We ran SevenNet-0 (machine-learned potential) on CsKAgGaF6 (space group F-43m) and found that its bulk modulus is 44 GPa. When Al8 As7 P1 (space group P3m1) is calculated with SevenNet-l3i5 (machine-learned potential), the bulk modulus is 68 GPa. When SnSiO4 (space group P21) is calculated with MACE-MPA-0+D3(BJ) (machine-learned potential), the bulk modulus is 29 GPa. We ran MACE-MPA-0 (machine-learned potential) on ZnSnCTe (space group R3m) and found that its bulk modulus is 57 GPa.